Simulation summary

crystal & system & functional & remark & result \\
\hline
amorphous InGaZnO_x (In/Ga/Zn molar ratio 2/1/1) & Ga atom (neighbours O at 1.83, 1.84 and 1.90 Å; H at 1.64 Å; nearest metal Zn at 2.84 Å; 1.64 Å from the defect) at an O vacancy holding two H (charge +2; as one H on metal and a hydroxyl; the missing O was bonded to 2 Ga and 1 Zn; nearest metals Ga at 1.8 Å, Ga at 1.9 Å, Zn at 2.1 Å, Ga at 2.5 Å and Ga at 3.7 Å) & HSE06 ΔSCF on r2SCAN geometries & not checked against measurements; a learned potential made the glass; without the cell's charged background, about 0.2 eV higher per unit of positive charge & core-level Ga 2p binding-energy shift (relative to its element's mean in the defect-free film) 0.38 eV \\
perovskite-phase SrZrO₃ with Ca occupying 4 of the Sr sites in 8 formula units & single quasirandom supercell, fully relaxed at zero pressure, Pm phase, pseudocubic lattice parameters a ≤ b ≤ c & DFT-PBEsol & not checked against measurements; the perovskite cell's tilts and polarity may come from its cation order; the cell is polar, so this may be a frozen ferroelectric's response; includes local shifts around the defects & ionic polarization from formal charges 1.8 μC/cm² \\
gas-phase reaction PF3 → PF2 + F & - & PBE0-D3(BJ) & - & reaction enthalpy at 298 K 527.4 kJ/mol; reaction entropy at 298 K and 1 bar 148 J/(mol K) \\
silicon-I & pair made of a substitutional selenium dopant and the oxygen interstitial, net spin moment: 1 μB for charge +1, 0 μB for charge 0 & DFT-r2SCAN & such barriers missed their lab check, and real ones can be far lower & Marcus capture barrier (electron capture at charge +1) 0.26 eV \\